DFT results

When AgHgSbI6 (R3) is calculated with HSE06, the calculated band-gap energy is 2.04 eV.
When SrTh2N2H4 (I4/mmm) is calculated with r²SCAN, the density is 6.70 g cm⁻³ and the atomization energy per atom is 4.78 eV atom⁻¹.
When O3SeTl2 (P321, #150) is calculated with r2SCAN+rVV10, the formation enthalpy is -0.90 eV atom⁻¹.
We ran r2SCAN+rVV10 on K2Se3 (Cmc21) and found that its density is 3.51 g cm⁻³, its energy above the lowest-energy combination of other phases is -43 meV per atom and its atomization energy per atom is 2.95 eV atom⁻¹. As measured, it has a density of 3.31 g/cm³ (directly measured, not X-ray density).
We ran HSE06 on BFO3Pb2 (Cm, #8) and found that its calculated minimum vertical gap between the valence and conduction bands is 4.87 eV and its density is 6.50 g cm⁻³.
We ran PBE on P4Sr3W (I-43m, #217) and found that its formation enthalpy is -0.74 eV atom⁻¹.
When Ag2Te4ThTl2 (C2/m, #12) is calculated with r2SCAN+rVV10, the density is 8.18 g cm⁻³, the energy above the lowest-energy combination of other phases is -15 meV per atom and the atomization energy per atom is 3.73 eV atom⁻¹.
We ran r2SCAN, averaged at 300 K on chalcopyrite As2GeZn (I-42d, #122) and found that its avg. m_h* is 0.30 m₀. Experimentally, it has a hole mass of 0.4 m_e (chalcopyrite).
When Pb2S6Ta3 (P-3m1, #164) is calculated with r²SCAN, the charge-current spin polarization P_j (majority spin positive) is 0.0 %, the minimum plasma frequency over all directions is 0.71 eV, the ω_p (maximum over directions) is 5.15 eV, the ρ_0λ is 19.4 10⁻¹⁶ Ω m², the ρλ along the best axis is 13.2 10⁻¹⁶ Ω m² and the ρ × λ (worst-case axis) is 348.7 10⁻¹⁶ Ω m².
We ran evGW0 from r2SCAN on InTiTaO6 (Pna21) and found that its minimum vertical QP gap in eigenvalue-only self-consistent GW with fixed W (evGW0) is 5.86 eV.
When Cr2F3Li7O6 (C2/m, #12) is calculated with r2SCAN+U, the formation enthalpy is -2.55 eV atom⁻¹.
When LiMoO3 (R3c) is calculated with r²SCAN, the photon-energy span of the optically clear window above the lowest-lying plasmon mode is 1.20 eV, the width of the photon-energy interval showing hyperbolic behaviour is 0.01 eV, the CIE 1976 a,b chroma is 42, the L* is 41, the CIELAB a* is 41 and the color coordinate b* is 7.
We ran r2SCAN+rVV10 on MoTa4Te2 (I4/mmm, #139) and found that its formation enthalpy is -0.21 eV atom⁻¹.
When AlHSiSr (P3m1, #156) is calculated with DD-r2SCANH with spin-orbit coupling, the DD-r²SCANH direct–fundamental gap difference E_g,dir − E_g is 0.60 eV.
We ran HSE06 on AgInSiTe4 (Pc, #7) and found that its calculated band-gap energy is 1.75 eV.
We ran r2SCAN, of the electrons alone, at long wavelengths on HInO2 (Pmn21, #31) and found that its refractive index (RI) is 1.963 and its optical birefringence is 0.015.